First-principles data

r²SCAN with HSE06 band edges predicts that Fe2As on β-Ga2O3(100) (remark: this method failed its lab check) has a ΦBn of 0.95 eV and a ΦBp of 3.23 eV.
r²SCAN with HSE06 band edges predicts that AlGaSb₂(001) with a NiGe overlayer (remark: this method failed a lab check: a barrier's change between two contacts on one III–V crystal; this method failed a lab check: a barrier's change between two nitrides or other such compounds on Si or Ge) has a ΦBn of 0.46 eV and a ΦBp of 0.39 eV.
r²SCAN with HSE06 band edges gives Ga₂AsP(001) with a MoIr₃ overlayer (remark: this method failed its lab check) a ΦBn of 0.91 eV and a ΦBp of 0.89 eV.
r²SCAN with hybrid band edges gives an amorphous Ta₀.₆Y₀.₄O₂.₁/GaN gate stack (remark: a learned potential made the glass; this method failed a lab check: barrier for electrons) a conduction band lineup (Ta₀.₆Y₀.₄O₂.₁ measured from GaN) of 1.414 eV.
r²SCAN+rVV10 with HSE06 band edges predicts that P-62m Pd2Si(0001) on P63/mmc MoS2(0001) (remark: this method failed a lab check: a barrier's change between two metals on one substrate) has a ΦBn of 0.48 eV and a ΦBp of 0.96 eV.
r²SCAN with hybrid band edges gives an amorphous Ga₀.₉Nb₀.₁O₁.₆/GaN gate stack (remark: a learned potential made the glass; this method failed a lab check: barrier for electrons) a conduction band lineup (Ga₀.₉Nb₀.₁O₁.₆ measured from GaN) of 0.574 eV.
r²SCAN+rVV10 with HSE06 band edges gives Ti(0001) on a Si₂N₂O(010) (sinoite structure) substrate a ΦBn of 3.05 eV.
r²SCAN+rVV10 with HSE06 band edges predicts that P6/mmm BaAg₅(11-21) on a Cmc2₁ Si₂N₂O(110) substrate (remark: this method failed a lab check: a barrier's change between two metals on one substrate) has a ΦBn of 3.94 eV and a ΦBp of 2.71 eV.